Computed values

With B1WC, we obtain for MgBi2O6 (P-421m) (remark: doubtful) a calculated bandgap of 0.27 eV. Measurements on MgBi2O6 (P42/mnm) find a band gap of 1.8 eV (approximate, n-type conducting). Calculations on C5H4N2O3Se2 (P-1) (at 3 GPa) with PBEsol+D3 yield a calculated bandgap of 1.90 eV. With hybrid DFT (HSE06), we obtain for In5Te6 (C2/m) a calculated bandgap of 0.00 eV. With mTASK, we obtain for Be2Si2PAs3 (C2) a calculated bandgap of 1.84 eV. With HISS, we obtain for YScNb3C4 (Cm) (+2.4% biaxial strain in the (001) plane, other dimensions held) a calculated bandgap of 0.00 eV. Calculations on Sc3VRu4 (R-3m) (+1.5% equibiaxial strain in (0001)) with OFR2 yield a calculated bandgap of 0.00 eV. With vdW-DF, we obtain for Mg2Al2Se3Te2 (P-3m1) a calculated bandgap of 1.93 eV. Calculations on ZnTa2O6 (zinc tantalate) (C2) (+1.2% equibiaxial strain in (001)) with hybrid DFT (HSE06) yield a calculated bandgap of 5.37 eV. Measurements on unstrained ZnTa2O6 (Pbcn) find a band gap of 4.36 eV. With hybrid DFT (HSE06), we obtain for SrCd2InGe (I4mm) a calculated bandgap of 0.00 eV. With r²SCANh, we obtain for Cs2UO4 (cesium uranate) (I4/mmm) a calculated bandgap of 3.14 eV. Calculations on CoTe (cobalt(II) telluride) (I4/m) with DFT-LDA yield a calculated bandgap of 0.00 eV. Calculations on CrPt4Cu3 (I4/mmm) with DFT (PBEsol) yield a calculated bandgap of 0.00 eV.